Simulation summary

compound, space group, system, functional, remark, result
vitreous GeSe₂, -, one Cl2 molecule, r2SCAN+rVV10, "not checked against measurements; a learned potential made the glass; for the intact gas, which may also react with the glass; in some cells the gas is partly an ion, which semilocal DFT favours", "solution energy at the lowest site (from the free gas, negative if bound, median over 5 cells) -0.60 eV; solution energy at the lowest site with zero-point energy (from the free gas, negative if bound, median over 5 cells) -0.59 eV"
exchange reaction NbBr₅(g) + BCl₃(g) → NbBr₄Cl(g) + BBrCl₂(g), -, -, r2SCAN-D4//ωB97X-D3(BJ), not checked against measurements, "transition-state enthalpy at 298 K (relative to the separated reactants, singlet path, step 2 of 2) 18.6 kJ/mol"
alpha-quartz SiO2, P3221, "Ge on Si's site next to interstitial Na, net spin 0 μB at charge +1 and 1 μB at charge 0, in a metastable form at charge +1", r2SCAN, "one charge is never the lowest (negative U); one vibration describes it poorly; such barriers missed their lab check, and real ones can be far lower", classical capture barrier from the configuration-coordinate curves (hole capture at charge 0) 0.87 eV
Ti on Pd's site in amorphous Pd80Si20, -, mean over sites, PBEsol on r2SCAN geometries, not checked against measurements; a learned potential made the glass, substitution energy (against bulk Ti and bulk Pd) -0.96 eV
gaseous PO2Cl, -, name: chlorodioxophosphorus, binary-encounter-Bethe (BEB) theory on G0W0 levels//ωB97X-D3(BJ), not checked against measurements, total electron-impact ionization cross section at 200 eV 6.92 Å²; total electron-impact ionization cross section at 500 eV 4.20 Å²; total electron-impact ionization cross section at 1000 eV 2.58 Å²
amorphous In-Ga-Zn-O (In:Ga:Zn = 1:2:1), -, "O atom (bonded to 1 In, 2 Ga and 1 Zn; 2.67 Å from the defect) at interstitial H (charge -1; as H on metal; nearest metals Ga at 1.6 Å, Zn at 2.1 Å, In at 2.8 Å, Zn at 3.0 Å and Zn at 3.2 Å)", r2SCAN, "not checked against measurements; a learned potential made the glass; usually not the lowest form at this charge; without the cell's charged background, about 0.2 eV higher per unit of positive charge; with the core hole its sign may differ", initial-state O 1s binding-energy shift (relative to its element's mean in the defect-free film) 0.34 eV; initial-state O 1s binding-energy shift (relative to the same atom without the defect) -0.14 eV
amorphous In-Ga-Zn-O (In:Ga:Zn = 2:1:3), -, "In atom (neighbours O at 2.07, 2.20, 2.25 and 2.36 Å; H at 1.76 Å; nearest metal In at 3.29 Å; 1.76 Å from the defect) at an O vacancy holding two H (charge 0; as two H on metals; the missing O was bonded to 3 In and 1 Zn; nearest metals In at 2.0 Å, Zn at 2.3 Å, In at 2.5 Å, In at 2.5 Å and Zn at 2.6 Å)", LAK ΔSCF on r2SCAN geometries, not checked against measurements; a learned potential made the glass, core-level In 3d binding-energy shift (relative to its element's mean in the defect-free film) 0.30 eV
β-Ga₂O₃, C2/m, "Si replacing Ga next to an O self-interstitial (Si_Ga–Oᵢ), charge +1, at a 4-fold site of Ga and a 3-fold site of O, Cs symmetry, local vibrational mode: the 3rd highest of 5", r2SCAN, -, "share of the mode's kinetic energy (on the defect's Si) 0.42; share of the mode's kinetic energy (on an O 1.63 Å from the defect's Si, the higher in share of 2 such) 0.27; share of the mode's kinetic energy (on an O 1.63 Å from the defect's Si, the lower in share of 2 such) 0.26"
gaseous VCl3(NiPr2), -, name: trichloro(diisopropylamido)vanadium, B2GP-PLYP-D3(BJ)//ωB97X-D3(BJ), not checked against measurements, anion vertical detachment energy 3.71 eV
orthorhombic MoN, Pnma, "vacancy-assisted Cd migration, on Mo's site, paired with a vacancy of Mo, axes b < c < a, rich limits set by the pure elements or spontaneous vacancies, ignoring other compounds", RPBE on r2SCAN geometries, "the same calculation in r2SCAN missed its lab check; the perfect host can distort, which makes this less sure; a structure wasn't relaxed in its final electronic state; diffusion in real samples may be far faster", activation energy of diffusion with equilibrium vacancies (Mo-rich) 2.85 eV; activation energy of diffusion with equilibrium vacancies (N-rich) 2.41 eV
cubic Rh, Fm3̄m, "randomly distributed substitutional Mo on Rh sites, 2.9 per 100 lattice sites, atoms at rest, averaged over directions", LDA + Kubo-Greenwood on PBEsol geometries, -, residual resistivity 6.1 μΩ cm; residual resistivity per defect concentration 2.1 μΩ cm per % of sites
rhombohedral (R3m) InGaZnO₄ in which 4% of the Ga is replaced by Ta ([Ta] = 4.9×10²⁰ cm⁻³), -, "crystal with Ga and Zn in separate layers, periodic array of neutral dopants, at the undoped r2SCAN lattice, no spin-orbit coupling", r2SCAN, not checked against measurements, Fermi level above the conduction band edge (undoped host with as many electrons in jellium) 1.140 eV
amorphous In-Ga-Zn-O (In:Ga:Zn = 4:1:1), -, "In atom (bonded to 5 O; 3.08 Å from the defect) at an O vacancy holding one H (charge -1; as H on metal; the missing O was bonded to 3 In; nearest metals In at 2.0 Å, In at 2.1 Å, In at 2.3 Å, In at 3.1 Å and In at 3.3 Å)", LAK on r2SCAN geometries, "such values missed their lab check, which had only other elements; a learned potential made the glass; metals trap two of the electrons, and in HSE06 such forms are almost never as stable as charge +1; includes a lasting rearrangement of the glass", quadrupole coupling C_Q of ¹¹⁵In 216 MHz
Ir self-diffusion along the Σ11 (113)[1-10] symmetric tilt grain boundary in fcc Ir, -, -, r2SCAN, this method missed its lab check, migration barrier of the Ir vacancy (along [1-10]) 1.13 eV; migration barrier of the Ir vacancy (along [33-2]) 2.36 eV; migration barrier of the Ir self-interstitial (along [1-10]) 0.86 eV; migration barrier of the Ir self-interstitial (along [33-2]) 1.25 eV
sinoite (Si₂N₂O), -, "N-on-O antisite defect (NO), net spin 1 μB at charge 0 and 0 μB at charge -1", HSE06, -, transition level above valence band (0/-1) 2.10 eV; transition level below conduction band (0/-1) 4.50 eV
polar orthorhombic (Pca21) ZrO2, -, (101) film at 0% biaxial strain, r2SCAN+rVV10, -, mean in-plane stress (positive if tensile) -0.1 GPa
zinc-blende GaAs, F-43m, "Zr on Ga's site, charge 0, spin 1/2, about D2 symmetry, nucleus: Zr with 4 As at 2.61 Å, part of the defect and with the most spin", r2SCAN on HSE06 geometries, "hardly checked against measurements for such a metal; another electronic state than HSE06's; much of the isotropic part may be the PAW potential's error; the isotropic part is numerically unsure by about 3 MHz; the orbital term is left out, and may be large; the isotropic part lacks core polarization; in a test radical the isotropic part was over 25% off the all-electron value", isotropic ⁹¹Zr hyperfine coupling a 10.5 MHz
amorphous In-Ga-Zn-O (In:Ga:Zn = 1:1:2), -, "O atom (bonded to 2 In and 2 Zn; 3.13 Å from the defect) at an O vacancy (charge 0; the missing O was bonded to 1 Ga and 3 Zn; nearest metals Ga at 1.4 Å, Zn at 1.7 Å, Zn at 1.7 Å, Zn at 2.3 Å and Zn at 3.3 Å)", LAK on r2SCAN geometries, such values missed their lab check; a learned potential made the glass, quadrupole coupling C_Q of ¹⁷O 1.60 MHz
the aqueous equilibrium [Ag(NO3)(H2O)3] ⇌ [Ag(NO3)(OH)]⁻ + 2 H2O + H⁺, -, "ligand, in any protonation state: nitrate", DLPNO-CCSD(T)/CBS//B3LYP-D4 plus ωB97M-V/SMD solvation with no outer waters and a literature proton hydration energy, the same calculation in ωB97M-V/SMD missed its lab check; the method's mean absolute error on like measurements is 4.4 log units, pKa at 25 °C 8.9
vitreous LaAlO₃, -, "reaction Al-O + HCl → Al-Cl + H-O of one molecule with one Al-O bond, at one 1.73 Å bond picked as typical, with the attacked Al bonded to 4 O, and the leaving O to 2 Al and 2 La at angles of 84°, 118° and 131° to the bond", r2SCAN+rVV10, this method missed its lab check on reaction energies; a learned potential made the glass; other bonds change too; the search is unsure in glasses with a metal; the molecule falls apart with no barrier; the attacked bond doesn't fully break; includes a lasting rearrangement of the glass, "reaction energy (from the free gas and the empty glass, negative if favourable) 0.67 eV"
transition state of the gas-phase ligand exchange PtH(CH3)2Cp + BH3 → PtH2(CH3)Cp + BH2CH3, -, singlet path, ωB97X-D3(BJ), -, Pt-C distance (breaking bond) 2.07 Å; Pt-C Mayer bond order (breaking bond) 0.78; B-H distance (breaking bond) 1.22 Å; B-H Mayer bond order (breaking bond) 0.84; Pt-H distance (forming bond) 2.10 Å; Pt-H Mayer bond order (forming bond) 0.10
monolayer H-MoTe₂ on a monolayer of polar CuGaP₂Se₆, -, "√3×√3 on 1×1 cells, rotated by 30°, the polar layer strained to fit, the polar layer's dipole away from H-MoTe2, which lies on its side without the Cu", r2SCAN+rVV10, "not checked against measurements; the polarity is only the starting one, as the polar layer doesn't keep both", valence band offset (H-MoTe2's edge minus the polar layer's) 0.005 eV; valence band edge of H-MoTe2 relative to the vacuum below the polar layer -5.013 eV; conduction band offset (H-MoTe2's edge minus the polar layer's) 0.312 eV; conduction band edge of H-MoTe2 relative to the vacuum below the polar layer -3.818 eV
vitreous TiSi₂O₆, -, "reaction Si-O + NH3 → Si-NH2 + H-O of one molecule with one Si-O bond, at one 1.63 Å bond picked as typical, with the attacked Si bonded to 4 O, and the leaving O to 2 Si at an angle of 126° to the bond", transition-state theory on r2SCAN+rVV10, "not checked against measurements; a learned potential made the glass; other bonds change too; the search is unsure in glasses with a metal; includes the molecule's move from another atom, where it may react more easily; no tunnelling or back reaction", "log10 of the rate constant in s⁻¹ (once the molecule is beside the bond, 400 °C) -4.3; log10 of the rate constant in s⁻¹ (once the molecule is beside the bond, 900 °C) 2.8"
reaction Ti(N(CH3)2)3* → Ti(N(CH3)2)2* + N(CH3)2* on Si/Ti-terminated C54-TiSi2(131) (axes a < b < c), -, -, rev-vdW-DF2, this method missed its lab check, activation barrier from the adsorbed reactant 1.09 eV